GaAlSbP (Cm, No. 8) / PBEsol / P–neighbour distance averaged over the 4 closest atoms: 2.403 angstrom / Sb–neighbour distance averaged over the 4 closest atoms: 2.624 angstrom
InGa2Al3As4P2 (P1, No. 1) / PBEsol / P–neighbour distance averaged over the 4 closest atoms: 2.420 angstrom
In2GaAlAs3P (Pmm2, No. 25) / PBE / P–neighbour distance averaged over the 4 closest atoms: 2.510 angstrom
In3Al3SbP3As2 (Cm, No. 8) / PBEsol / P–neighbour distance averaged over the 4 closest atoms: 2.494 angstrom / Sb–neighbour distance averaged over the 4 closest atoms: 2.658 angstrom
In5GaP6 (Pm, No. 6) / LDA / P–neighbour distance averaged over the 4 closest atoms: 2.496 angstrom
In2Ga2AlAs2P3 (Cm) / PBEsol / P–neighbour distance averaged over the 4 closest atoms: 2.437 angstrom / As–neighbour distance averaged over the 4 closest atoms: 2.525 angstrom
Zr2AsP3S12 (Pm, No. 6) / PBE / P–neighbour distance averaged over the 4 closest atoms: 2.113 angstrom / As–neighbour distance averaged over the 4 closest atoms: 2.253 angstrom
As2PN5 (Cm, No. 8) / PBEsol / P–neighbour distance averaged over the 4 closest atoms: 1.767 angstrom / As–neighbour distance averaged over the 4 closest atoms: 1.824 angstrom